Computed values

Within DFT (r2SCAN), As2 In3 Sb1 (Cm, #8) is found to have a ΔH_f of -0.33 eV/atom.
Within PET-MAD-S 1.6 (machine-learned potential), Ca1 F6 Ga1 Li1 (P-31c, #163) is found to have a ΔH_f of -3.46 eV/atom.
C1 Cr2 N2 Ta1 (Amm2, #38) was studied in DFT-PBE, where its ΔH_f equals -0.52 eV/atom.
B2 Co1 Fe1 Ni2 (Fmm2, #42) was studied in PET-OMat-S (machine-learned potential), where its ΔH_f equals -0.26 eV/atom.
Within LAK, C1 Ge1 Pb1 Sn1 (P3m1, #156) (remark: doubtful: it includes the strain energy of another functional's geometry) is found to have a ΔH_f of 0.77 eV/atom.
Within LAK, O6 Pb1 Sn2 Sr1 (P-6m2, #187) is found to have a ΔH_f of -1.82 eV/atom.
When CaAl2 (Fd-3m) is measured, the formation enthalpy is -100 kJ/mol. MgCu2-type CaAl2 was studied in vdW-DF-cx, where its ΔH_f equals -0.39 eV/atom.
Within MACE-MPA-0 (machine-learned potential), C2 Er1 Nb1 (R-3m, #166) is found to have a ΔH_f of -0.53 eV/atom.
Co1 O2 Zn1 (P3m1, #156) was studied in DFT (r2SCAN) (remark: not the ground state; doubtful: it includes the strain energy of another functional's geometry), where its ΔH_f equals -1.35 eV/atom.
PbSi4 (I-4m2) was studied in DFT-PBE, where its ΔH_f equals 0.26 eV/atom.
Within PET-OMat-S (machine-learned potential), GePb3C3Sn (P3m1) (remark: doubtful: it includes the strain energy of another functional's geometry) is found to have a ΔH_f of 1.13 eV/atom.
Bi1 Cs1 Se1 Te1 (Pmm2, #25) was studied in DFT-PBE, where its ΔH_f equals -0.51 eV/atom.
Mo3 Sn1 (P6_3/mmc, #194) was studied in LAK (remark: doubtful: it includes the strain energy of another functional's geometry), where its ΔH_f equals 0.25 eV/atom.
ordered WS1.5Se0.5 (P2_1/m, #11) was studied in PBE+D3(BJ), where its ΔH_f equals -0.86 eV/atom.
Cu4 Li1 Y1 (F-43m, #216) was studied in DFT-PBEsol, where its ΔH_f equals -0.19 eV/atom.
Within DFT-PBE, Ga5AlN6 (Cm) (remark: doubtful: it includes the strain energy of another functional's geometry) is found to have a ΔH_f of -0.60 eV/atom.